DFT results

## Be4Si4SbAs7 in P1, interstitial H
the study of a defect (r2SCAN, against HSE06's band edges) results
mid-gap defect formation energy in the most favourable chemical-potential limit: 1.74 eV

## SrLaInS4 in No. 62
the study of doping limits (r2SCAN+rVV10, against HSE06's band edges) results
p-type doping limit above the VBM: 1.19 eV
n-type doping limit below the conduction band minimum: 0.52 eV
minimum of the electron and hole doping limits: 0.52 eV

## Ti2Pt3AuAl14 in No. 139
r2SCAN meta-GGA results
total magnetic moment per atom: 0.00 Bohr magnetons per atom

## Na2P(0001) surface in No. 187
r2SCAN meta-GGA results
remark: on the first side of (0001), O next to Na, H to P
EFS(H2O dissociation, adjacent fragments, r²SCAN): -1.85 eV

## ordered In0.2Al0.8N in No. 82
HSE06 hybrid DFT results
formation energy from the elements: -1.15 eV atom⁻¹

## Mg9In14GeS32 in Cmm2, neutral In vacancy
r2SCAN meta-GGA results
total magnetic moment change ΔM upon vacancy formation: 1 Bohr magnetons

## Li6Ba2SrTe6 in R-3
r2SCAN+rVV10 results
total magnetic moment per atom: 0.00 Bohr magnetons per atom

## Ag24TcSb7O31F in P1
HSE06 hybrid DFT results
calculated electronic band gap: 0.70 eV